| Crystal | Symmetry | Case | Functional | Remark | Result | measured |
|---|---|---|---|---|---|---|
| BaPd$_2$Si | R-3m, rhombohedral | constrained to the BaPd$_2$Ga lattice | PBEsol | - | density of states within about 0.2 eV of the Fermi level 0.599 states/eV per atom; mean Fermi velocity 5.473 10⁵ m/s; Drude plasma energy (mean over directions) 5.617 eV; Drude plasma energy (in the basal plane) 6.760 eV; resistivity times mean free path, ρλ (mean over directions) 11.70 10⁻¹⁶ Ω m²; resistivity times mean free path, ρλ (in the basal plane) 8.178 10⁻¹⁶ Ω m² | - |
| La2RuTe | R-3m | - | PET-OMat-S (machine-learned potential) | - | lowest optical phonon at the zone centre (negative if imaginary) -67.66 cm⁻¹ | - |
| TaNiP | P6$_3$/mmc, hexagonal | constrained to the HfNiP lattice | LDA (VWN) | - | density of states within about 0.2 eV of the Fermi level 0.330 states/eV per atom; largest spin moment on one atom 0.000 μB | - |
| Zr$_4$Ta$_4$HgAu$_3$ | I4mm, tetragonal | - | r2SCAN | - | density of states within about 0.4 eV of the Fermi level 0.795 states/eV per atom | - |
| Ti$_2$TaMoNb$_2$C$_6$ | C2, monoclinic | - | HSE06 | - | calculated band gap 0.00 eV | - |
| FeCu$_3$Si$_6$N$_6$ | P-31m, trigonal | - | PET-OMat-S (machine-learned potential) | - | formation energy 0.62 eV/atom | - |
| Rh$_3$Al | P4/mbm, tetragonal | constrained to the Pd$_3$Al lattice | PBEsol | - | mean distance to the nearest neighbour 2.558 Å; mean distance from the Rh site to its first shell of neighbours 2.767 Å | - |
| Cu4Zn2Si2Se7S | Pm | - | TM | - | hole mass (harmonic mean over directions) 0.439 m_e | - |
| Mg$_5$Sn$_3$Se$_8$ | R-3m, rhombohedral | - | PET-OMat-S (machine-learned potential) | - | volume 23.8 Å³/atom | - |
| ZrVO4 | Pc | - | optB88-vdW+U | - | largest spin moment on one atom 1.010 μB | - |
| beryllium telluride | P4$_2$/mnm, tetragonal | under uniaxial strain of -2% in the [110] direction | r2SCAN | - | lowest optical phonon at the zone centre (negative if imaginary) 21.81 cm⁻¹; mean electronic relative permittivity 6.555; long-wavelength refractive index (mean over directions) 2.560 | unstrained BeTe (F-43m): refractive index 2.65 (at 589 nm); unstrained BeTe (zinc blende, F-43m): electronic permittivity 7 (298 K, infrared reflection) |
| YPt$_5$Al$_2$ | I4/mmm, tetragonal | - | r2SCAN | - | lowest optical phonon at the zone centre (negative if imaginary) 73.31 cm⁻¹ | - |
| KBa2PO | P4/mmm | - | mTASK | - | electron effective mass 0.33 m_e | - |
| ordered GaP$_{0.2}$Sb$_{0.8}$ | Cm, monoclinic | - | HSE06 | - | calculated band gap 0.78 eV | - |
| Nb$_3$B$_4$ | Immm, orthorhombic | under biaxial strain of -2.4% in the (100) plane | PBEsol | without LO-TO splitting | highest zone-center phonon 839 cm-1 | - |
| Ti2VAg | P42/mmc | - | PET-MAD-S 1.6 (machine-learned potential) | - | formation energy 0.16 eV/atom | - |
| CuInAl3GaO8 | R3m | - | r2SCAN | - | lowest optical phonon at the zone centre (negative if imaginary) 86.02 cm⁻¹ | - |
| NiAs-type titanium monosulfide | - | under uniaxial strain of -3.6% in the [1-100] direction | LDA | without LO-TO splitting | highest zone-center phonon 377 cm-1 | - |
| KNbO3 | P4mm | -3% uniaxial strain along [001] | optB88-vdW | doubtful | lowest optical phonon at the zone centre (negative if imaginary) -214.1 cm⁻¹ | - |
| Be3PbS3Se | P3m1 | - | r2SCAN+SOC | doubtful: the gap is so narrow that the bands may be inverted | hole mass (harmonic mean over directions) 0.532 m_e | - |
| TiRu$_5$ | Cmmm, orthorhombic | - | LDA | - | density of states within about 0.2 eV of the Fermi level 1.068 states/eV per atom | - |
| TaRhPtZn | I-4m2 | - | BEEF-vdW | without LO-TO splitting | highest zone-center phonon 192 cm-1 | - |
| Ga2AlBSb4 | P3m1 | -2% biaxial strain in the (0001) plane | PBEsol | - | density of states within about 0.2 eV of the Fermi level 0.081 states/eV per atom; energy relative to the unstrained cell 8.693 meV/atom; mean in-plane stress, positive in tension -2.736 GPa | - |
| BaBiO$_2$I | I4mm, tetragonal | strained +6.75% in shear between [100] and [001] | PBEsol | - | calculated smallest direct gap 2.326 eV | - |
| Ag3Sb | Pmmn | - | HISS+SOC | - | density of states within about 0.2 eV of the Fermi level 0.110 states/eV per atom | - |
| Bi$_2$ScAlO$_6$ | R3, rhombohedral | under biaxial strain of +0.75% in the (0001) plane | PBEsol | - | energy relative to the unstrained cell 1.417 meV/atom; mean in-plane stress, positive in tension 2.451 GPa | - |
| ordered HgS$_{0.25}$Te$_{0.75}$ | Cm, monoclinic | constrained to the Cd$_4$STe$_3$ lattice | r2SCAN | - | lowest optical phonon at the zone centre (negative if imaginary) 12.85 cm⁻¹ | - |
| Ti$_6$Al$_2$N | Fm-3m, cubic | - | MS-PBEl | - | volume 15.3 Å³/atom | - |
| Ca$_3$ZnO | Pm-3m, cubic | - | r2SCAN | - | lattice constant a 4.803 Å; density 3.021 g/cm³; mean distance to the nearest neighbour 2.601 Å | - |
| InGa2AlAs4 | Pmm2 | - | r2SCAN+D3(BJ) | - | volume 23.8 Å³/atom | - |
| LiHf4InC2 | P-6m2 | - | PBEsol | - | bulk modulus 89 GPa | - |
| Sc$_2$NiAl$_8$ | P4/mmm, tetragonal | - | HSE06 | without LO-TO splitting | highest zone-center phonon 391 cm-1 | - |